GW (G0W0 from r2SCAN) run on rhombohedral CdZn4S3Te2 in R3m, 2 GPa finished: calculated band gap = 1.53 eV